Calculated properties

Calculations on the reaction Ru(C6H6)(chd)* → Ru(cyclo[CCHCHCHCHCH])(chd)* + H* on Al-terminated RuAl(100) precovered with 1.9 CH3CH(CH2)CH3 per nm² (1.61 nm² cell, chd: 1,3-cyclohexadiene) with harmonic transition-state theory on RPBE//rev-vdW-DF2 (remark: the barrier may be too low, as DFT didn't follow the whole path; may be too fast, as any rise to the separated fragments isn't counted; the reactant is unbound in this method, so this means little) yield a log10 of the forward rate constant in s⁻¹ (200 °C) of 4.8, a log10 of the forward rate constant in s⁻¹ (300 °C) of 6.2 and a log10 of the forward rate constant in s⁻¹ (400 °C) of 7.2. Calculations on SiCl$_2$F(a) → SiCl$_2$(a) + F(a) on Ti$_5$Si$_3$(0001)-Si/Ti with harmonic transition-state theory on RPBE//rev-vdW-DF2 (remark: the program warned about an electronic state; the barrier may be too low, as DFT didn't follow the whole path) yield a log10 of the forward rate constant in s⁻¹ (200 °C) of 6.8, a log10 of the forward rate constant in s⁻¹ (300 °C) of 7.9, a log10 of the forward rate constant in s⁻¹ (400 °C) of 8.6 and a log10 of the backward rate constant in s⁻¹ (300 °C, per site at unit coverages) of 0.2. Calculations on the reaction Ir(Me-amd)(CO)2* → Ir(Me-amd)(CO)* + CO* on Ir(111) precovered with 7.4 Si per nm² (1.61 nm² cell, Me-amd: N,N'-dimethylacetamidinate) with harmonic transition-state theory on optB88-vdW//rev-vdW-DF2 (remark: the same calculation in rev-vdW-DF2 missed its lab check on clean surfaces' barriers; the surface itself rearranges; the barrier may be far too high, as the path may not begin at the reactant's lowest pose; may be too fast, as any rise to the separated fragments isn't counted) yield a log10 of the forward rate constant in s⁻¹ (200 °C) of -6.0, a log10 of the forward rate constant in s⁻¹ (300 °C) of -2.5 and a log10 of the forward rate constant in s⁻¹ (400 °C) of -0.1. With harmonic transition-state theory on optB88-vdW//rev-vdW-DF2, we obtain for the reaction Ru(CH3)Cp(CO)2* → Ru(CH3)Cp(CO)* + CO* on Ru(0001) precovered with 10.1 H per nm² (1.59 nm² of surface per periodic cell) (remark: the same calculation in rev-vdW-DF2 missed its lab check on clean surfaces' barriers; the search may have missed a lower arrangement of the layer; may be too fast, as any rise to the separated fragments isn't counted) a log10 of the forward rate constant in s⁻¹ (200 °C) of 11.5, a log10 of the forward rate constant in s⁻¹ (300 °C) of 11.9, a log10 of the forward rate constant in s⁻¹ (400 °C) of 12.1 and a log10 of the reaction probability per collision from the gas (300 °C, if the layer doesn't block it) of 0.0.